When the I2 stacking fault on (0001) in a random wurtzite Al0.833B0.167N alloy (without segregation) is calculated with r²SCAN (remark: this method missed its lab check), the stacking fault energy is 192 mJ/m².